Calculated properties

With transition-state theory on HSE06-D3(BJ)//r2SCAN+rVV10, we obtain for (2,4-dimethylpentadienyl)(ethylcyclopentadienyl)ruthenium adsorbed on a full inhibitor layer of butylphosphonic acid (bound by BuPO3H2 + OH* → PC4H10O3* + H2O; 0.7 per nm²) on methylated amorphous SiO2 (a model of SiOCH), with 2.8 Si-CH3 and 1.4 OH per nm² (1.45 nm² cell, gas at 10 Pa) (remark: not checked against measurements; one patch of a glass that a learned potential made; the slab may have a lower form; with estimated vibrations) a log10 of the fractional coverage of physisorbed or chemisorbed intact molecules in equilibrium with the gas at 250 °C, not counting reactions of -6.5.

With rev-vdW-DF2, we obtain for the elementary step BHOCH(CH₂N(CH₃)₂)(CH₃)* → BH* + dmap* over Cu(111) (dmap: 1-dimethylamino-2-propoxide) (remark: this method missed its lab check) an ETS − EIS, with the adsorbed reactant as initial state of 1.54 eV.

With HSE06 ΔSCF, we obtain for an O atom (bonded to 1 H at 0.97 Å and 2 Si at 1.73 to 1.89 Å; bonded to the added H; 0.9 Å into the amorphous SiO2 from the interface) at interstitial H (charge +1; 1.4 Å into the amorphous SiO2 from the interface) in a stack of SiO₂ on (001)-oriented Si₀.₇₅Ge₀.₂₅ strained to match the silicon lattice (remark: atoms' shifts narrowly missed their lab check; one small model of the interface; the alloy is an ordered stand-in) a ΔBE(O 1s) vs. the interior mean of defect-free amorphous SiO₂ of 2.42 eV.

With hybrid DFT (HSE06), we obtain for ZrO₂:Be (Pca2₁, 3.12% cation-site substitution, 1.56% of O sites vacant for charge balance) (0 GPa, Zr₃₁BeO₆₃ quasirandom supercell, single configuration) (remark: not checked against measurements; uncertain, as one strain is very soft) a bulk modulus (Voigt–Reuss–Hill average) of 190 GPa and a GH of 91 GPa.

With hybrid DFT (HSE06), we obtain for a nearest-neighbor C(Al)–Oᵢ pair in alpha-alumina (charge +2, spin 1/2, about C1 symmetry, nucleus: O with 4 Al at 1.84 to 2.10 Å, 2.27 Å from the atom with the most spin) a ¹⁷O isotropic hyperfine coupling constant of -25.9 MHz, an anisotropic ¹⁷O hyperfine coupling constant b (A∥ = a + 2b) of -15.5 MHz, an electric quadrupole interaction constant eQV_zz/h of O-17 of 2.62 MHz, a nuclear quadrupole coupling asymmetry η of 0.43, a spin density integrated over the atom's Voronoi cell of 0.086 electrons and an integrated s spin density inside the atomic PAW sphere of 0.004 electrons.

Calculations on tetragonal AlSc₂Si₂ [P4/mbm, no. 127] (r2SCAN-relaxed structure) with LAK + Boltzmann transport with a constant mean free path (remark: not checked against measurements) yield a three-axis average of the transverse orbital MR at a field-mean free path product of 100 T nm of 1.6 %, a three-axis average of the transverse orbital MR at a field-mean free path product of 1000 T nm of 29 %, a relative resistivity change from orbital motion in a longitudinal magnetic field, averaged over three axes at Bℓ = 100 T nm of 0.95 % and a relative resistivity change from orbital motion in a longitudinal magnetic field, averaged over three axes at Bℓ = 1000 T nm of 19 %.

With RPBE, we obtain for the Σ41 (910)[001] symmetric tilt grain boundary in fcc Ir (remark: not checked against measurements) a work of separation per unit area of 3.79 J/m².

Calculations on an O atom (bonded to 2 Si at 1.63 to 1.64 Å with an angle of 129°; 6.1 Å into the amorphous SiO2 from the interface) in a stack of a-ZrO₂ on a-SiO₂ with hybrid DFT (HSE06) (remark: one small model of the interface) yield a ground-state intrinsic atomic orbital charge q_IAO of O of -0.93 e.

With transition-state theory on rev-vdW-DF2//r2SCAN+rVV10, we obtain for the reaction O-[C3H9Si]* + MoO2Cl2 → O-MoOCl2(O[C3H9Si])* at a full inhibitor layer of (dimethylamino)trimethylsilane (bound by SiMe3(NMe2) + H* → SiC3H9* + C2H7N; 2.0 per nm²) on β-Si3N4(0001) with 6.0 OH and 6.0 NH per nm² (1.50 nm² cell, gas at 10 Pa) (remark: not checked against measurements; the slab has a lower form; with estimated vibrations) a log10(k/s⁻¹) from the adsorbed state at 400 °C of -4.7.

With PBE0-D3(BJ)//ωB97X-D3(BJ), we obtain for the electron-induced heterolytic dissociation Mo(CO)₃(NH₃) → Mo(CO)₃⁻ + NH₃⁺ in the gas phase (remark: not checked against measurements) a thermochemical threshold at 0 K of 10.03 eV.

Calculations on the reaction Al(CH3)3* → Al(CH3)2* + CH3* on Al/Ni-terminated NiAl(110) precovered with 7.5 Cl per nm² (0.94 nm² cell) with r2SCAN+rVV10//rev-vdW-DF2 (remark: the same calculation in rev-vdW-DF2 missed its lab check on clean surfaces' barriers) yield an ETS − EIS, with the adsorbed reactant as initial state of 0.48 eV and a transition-state level on the energy profile, with the gas-phase reactant as zero of -0.15 eV.

With LAK on r2SCAN geometries, we obtain for an O atom (bonded to 1 In, 1 Ga and 1 Zn at 1.83 to 2.13 Å) in low-density amorphous structure of InGaZnO₄ at 5.24 grams per cubic centimetre (no defects, quench #6) (remark: such values missed their lab check; a learned potential made the glass) a C_Q (e²qQ/h) of ¹⁷O of 4.93 MHz.

Calculations on a Cl atom (bonded to Si of the surface) of reacted Si2Cl6 (split into Cl5Si2 (on Si) and Cl (on Si)) on adsorbate-free Si(100) with buckled Si-Si dimers in a p(2×2) arrangement (adsorbed at an areal density of 0.85/nm²) with r2SCAN+rVV10 (remark: other products may be lower) yield a length of the Cl-Si bond to the substrate of 2.08 Å and a vertical offset Δz from the highest non-H atom of the pre-adsorption surface of 1.6 Å.

Calculations on an O atom (bonded to 2 In and 2 Zn; 2.73 Å from the defect) at an O vacancy holding one H (charge +1; as H on metal; the missing O was bonded to 2 In and 2 Zn; nearest metals Zn at 1.7 Å, In at 2.5 Å, In at 2.7 Å, Zn at 2.8 Å and Ga at 3.1 Å) in amorphous In-Ga-Zn oxide (In:Ga:Zn = 5:1:3) with HSE06 on r2SCAN geometries (remark: such values missed their lab check; a learned potential made the glass; includes a lasting rearrangement of the glass) yield a C_Q (e²qQ/h) of ¹⁷O of -1.90 MHz.

Calculations on the reaction Ru(MeCp)2(g) + 32/3 H2(g) → Ru(s) + 19/6 C2H4(g) + 17/3 CH4(g) with r2SCAN+rVV10//rev-vdW-DF2 (remark: this method missed its lab check, putting depositions too far uphill) yield a ΔEel for the reaction of -6.16 eV, a reaction Gibbs energy at 200 °C with all gaseous species at partial pressures of 1 bar of -3.88 eV, a reaction Gibbs energy at 300 °C with all gaseous species at partial pressures of 1 bar of -3.72 eV and a reaction Gibbs energy at 400 °C with all gaseous species at partial pressures of 1 bar of -3.52 eV.

With r2SCAN on r2SCAN+rVV10 geometries, we obtain for a surface Ni atom (bonded to 4 Si, and to S of the adsorbate; 0.2 Å above the adsorbate-free surface's top heavy atom) beside intact adsorbed EtSH on clean NiSi(010) slab (Miller indices referred to the Pnma cell with b shortest) (adsorbed at an areal density of 0.89/nm²) (remark: the thin slab distorts; the surface is metastable, as it has a lower form; at best metastable, as a reacted form is lower) a net Bader charge of the nickel atom in the ground state of -0.35 e and a final-state Bader charge of Ni, including the core-hole charge of 0.01 e.

With RPBE on r2SCAN geometries, we obtain for an extra Pt atom in amorphous Ta2N (relaxed from the largest voids, mean over sites) (remark: not checked against measurements; a learned potential made the glass) a solution energy relative to bulk Pt of -0.95 eV.

Calculations on a-Ga₂O₃ with interstitial F (site of a twofold-coordinated fluoride anion at charge -1, F–Ga distances of 1.96 and 2.24 Å, Fermi energy at the conduction band edge, with respect to ½F₂) with DFT (r2SCAN) (remark: a learned potential made the glass; not checked against measurements; one site in one model) yield a ΔEf (charge -1) of -4.10 eV.

With DFT (r2SCAN), we obtain for a nearest-neighbor Na(Zn)–Hᵢ pair in sphalerite (zinc sulfide) (charge 0, C3v symmetry, local vibrational mode: the 8th highest of 8, 2-fold degenerate, in a phonon gap) a 3rd highest kinetic energy distribution (KED) fraction among the 3 zinc atoms 2.81 Å from the defect's sodium of 0.06, a fraction of the mode's kinetic energy on a nearby Zn atom (largest contribution among 4 such atoms) of 0.06, a modal KE fraction (nearby Zn, 2nd highest value of 4) of 0.05, a fraction of the mode's kinetic energy on a nearby Zn atom (3rd largest contribution among 4 such atoms) of 0.05 and a normalized kinetic energy distribution (KED) weight of the Zn atom contributing 4th most to the mode out of 4 nearby of 0.05.

With r2SCAN+rVV10, we obtain for a freestanding GeO₂ thin film with (100) surfaces and 5 cation layers derived from the orthorhombic α-PbO₂-type structure (Pbcn) (bare slab, Miller indices for a 4.3 × 5.3 × 4.8 Å cell) (remark: this method missed its lab check) a surface relaxation of the metal-layer spacing d_1,2 compared with the bulk crystal (first layer outermost, mean of both surfaces) of -1.7 % and a surface relaxation of the metal-layer spacing d_2,3 compared with the bulk crystal (first layer outermost, mean of both surfaces) of 0.0 %.

Calculations on the reaction O-H* + MoO2Cl2 → O-MoO2Cl* + HCl at a full inhibitor layer of trimethoxy(propyl)silane (bound by Si(nPr)(OMe)3 + H* → SiC5H13O2* + CH4O; 2.0 per nm²), less one molecule per cell, on amorphous TiO₂ with 4.1×10¹⁴ OH/cm² (in-plane cell area 1.46 nm², pressure of the gas 10 Pa) with transition-state theory on HSE06-D3(BJ)//r2SCAN+rVV10 (remark: not checked against measurements; one patch of a glass that a learned potential made; with estimated vibrations) yield an Arrhenius activation energy of the reaction from the adsorbed state at 400 °C of 1.12 eV, a log10(k/s⁻¹) from the adsorbed state at 400 °C of 4.5, a log10 of the reverse rate constant in s⁻¹ at 400 °C of 9.4, an Arrhenius activation energy for product desorption into the gas phase at 400 °C of 0.39 eV, a common logarithm of k_des in s⁻¹ for the volatile product at 400 °C of 12.1 and a log10 of the reactive sticking probability at 400 °C of -2.1.

Calculations on the Br⁻ + Ir(CO)⁺ ion-pair channel of gas-phase IrBr(CO) under electron impact with B2GP-PLYP-D3(BJ)//ωB97X-D3(BJ) (remark: not checked against measurements) yield a thermochemical threshold at 0 K of 8.28 eV.

Calculations on Ta(Ti) in cubic strontium titanate (best-case growth conditions for incorporation, μ_Ta = 0 eV and μ_Ti = -0.94 eV with the elemental standard states as zero) with r2SCAN with HSE06 band edges (remark: not checked against measurements) yield an energy of formation for net charge +1 with the electron chemical potential at the VBM of -3.37 eV and a formation energy with the Fermi level at midgap of -1.70 eV.

With PBE0-D3(BJ)//ωB97X-D3(BJ), we obtain for gaseous RhI2 (name: rhodium diiodide) (remark: not checked against measurements; a ground state's spin is unsure; probably a little low, as the bonds to iodine come out too short) a vertical electron affinity (VEA) of 3.31 eV.

With optB88-vdW//r2SCAN+rVV10, we obtain for the reaction [C6H13S]* + Mo(CO)6 → [C6H13S]Mo(CO)5* + CO at a full inhibitor layer of hexanethiol (bound by HexSH → C6H13S* + ½ H2; 6.1 per nm²) on W (110), bare (1.48 nm² periodic slab model) (remark: not checked against measurements) an energy of the adsorbed products relative to the separated reactants of 2.47 eV.

Calculations on hexagonal tantalum nitride (TaN) [P6̄m2, no. 187] (WC-type phase, hydrostatically compressed to 4 GPa, then stretched along [0001], other stresses kept at their preload values, stress and strain measured from the preloaded state) with DFT (r2SCAN) yield a true stress at 1% elongation of 8.13 GPa, a true stress at 2.5% elongation of 19.7 GPa, a true stress at 5% elongation of 37.3 GPa, a true stress at 7.5% elongation of 53.1 GPa, a true stress at 10% elongation of 67.2 GPa and a true stress at 12.5% elongation of 79.6 GPa.

With DLPNO-CCSD(T)/CBS//B3LYP-D4 plus ωB97M-V/SMD solvation, we obtain for the aqueous cleavage of the Si-Si bond of Si(OSiH3)(SiH3)(OH)-SiH3 (a cluster model of silicon with oxygen) by F⁻ (1 M etchant, 3 more waters treated explicitly, associative channel) (remark: this method missed its lab check) an activation free energy at 25 °C (largest rise from the reactants or any earlier minimum) of 55.1 kJ mol⁻¹ and a common logarithm of the transition-state theory (TST) rate per bond per second in 1 molar etchant at 25 °C of 3.1.

With DFT (r2SCAN), we obtain for a Ga atom (with a share of the trapped electrons; neighbours O at 1.88, 1.90 and 2.03 Å; nearest metal Zn at 2.47 Å; 1.57 Å from the defect) at an O vacancy holding one H (charge -1; as H on metal; the missing O was bonded to 1 Ga and 3 Zn; nearest metals Ga at 1.6 Å, Zn at 1.6 Å, Ga at 2.0 Å, Ga at 3.2 Å and Ga at 3.3 Å) in amorphous In-Ga-Zn-O (In:Ga:Zn = 1:3:2) (remark: such values missed their lab check; a learned potential made the glass; it may ionize in a larger cell; metals trap two of the electrons, and in HSE06 such forms are almost never as stable as charge +1; the sign means little, as η is near 1) a ⁷¹Ga quadrupolar coupling constant C_Q of -21.5 MHz and an asymmetry parameter of the nuclear quadrupole interaction of 0.91.

Calculations on As in place of one Rh atom 2.3 Å below the Al/Rh-terminated RhAl(110) surface with RPBE on rescaled rev-vdW-DF2 geometries (remark: the same calculation in rev-vdW-DF2 missed its lab check on pure metals; metastable, as a structure with a displaced host atom lies lower) yield a formation energy of substitutional As at the Rh site relative to AsH₃(g) − 3/2 H₂(g) and Rh(s) of 2.71 eV and an impurity segregation energy, E(this site) − E(same site type 4.3 Å deep) of -0.72 eV.

Calculations on Ge(Te) in alpha-antimony telluride (6c site, 3-fold coordinated by antimony, average site–Sb distance 3.00 Å) with DD-RSH-CAM yield a nearest-neighbour Ge–Sb distance, charge state -2 of 2.79 Å and a distance of the Ge atom from the lattice site, charge -2 of 0.30 Å.

With ωB97M-V/SMD//B3LYP-D4, we obtain for the reaction [Al(OH)₃–NH₂]⁻(aq) + OH⁻(aq) (Al–N cleavage, cluster model of AlN in base) (3 extra explicit H2O, [etchant] = 1 M, hydrolysis pathway) (remark: this method missed its lab check; the change with temperature is unreliable; continuum solvation is poor at so high a charge; the metal has fewer neighbors than in many solids, so may react far more easily than its film; the metal may hold too few waters; ωB97M-V's barriers on metals are below measured ones) an activation free energy at 80 °C (largest rise from the reactants or any earlier minimum) of 7.3 kJ mol⁻¹ and a common logarithm of the transition-state theory (TST) rate per bond per second in 1 molar etchant at 80 °C of 11.8.

With PBE0-D3(BJ)//ωB97X-D3(BJ), we obtain for the pre-reaction complex of the gas-phase reaction Al(CH₃)₃ + Si(OH)(OSiH₃)₃ → Al(CH₃)₂(OH) + Si(CH₃)(OSiH₃)₃ (singlet; second reactant: a molecular model of a lone silanol; surface modeled: silica) (remark: not checked against measurements) a ΔH_298 with respect to the isolated reactants of -74.5 kJ mol⁻¹.